Simulation summary

With PBEsol+U, we obtain for ordered Zn₀.₅Cd₀.₅Rh₂O₄ (No. 216) (remark: doubtful: it includes the strain energy of another functional's geometry) an energy of mixing from ZnRh2O4 and CdRh2O4 in the Fd-3m structure of 12.37 meV/atom.